Simulation summary

crystal, system, theory, deformation energy of the surface [eV], deformation energy of the adsorbate [eV], interaction energy of the deformed adsorbate and surface [eV], nonlocal dispersion term of the adsorption energy [eV], zero-point energy change on adsorption [eV], highest harmonic wavenumber of the adsorbate [cm-1]
"adsorbed H2O2 on alpha-quartz SiO2(0001), 9.7 geminal SiOH/nm²", "coverage 0.70 per nm², intact", r2SCAN+rVV10, 0.27, 0.01, -0.91, -0.13, 0.06, 3750